Simulation summary

compound  space group  system  functional  remark  average electron effective mass [m_0]
Cs2AgBr7 (cesium silver bromide)  I4/mmm  at the lattice parameters of Rb2AgBr7  DFT (PBEsol)  -  0.13
C4H5N3O2  P1  -  rVV10  doubtful  2.54
BeAs2  C2/c  +1.6% biaxial strain in the (001) plane  DFT (r2SCAN)  -  0.16
InPO  C2/m  -  DFT (LDA)  -  0.22
Cu2SiSe3  Cc  +1.5% biaxial strain in the (100) plane  DFT (PBEsol)  doubtful: the gap is so narrow that the bands may be inverted  0.05
C4H12F4O2Se2Sn2  P-1  -1.2% uniaxial strain parallel to [100]  rVV10  -  1.25
Ga5Al2N7  Imm2  Imm2 order with 29% unlike pairs  DFT (PBEsol)  -  0.20
Li4OBr2  I4/mmm  biaxially strained by +2% in the (110) plane, cell otherwise fixed  AM05  -  0.41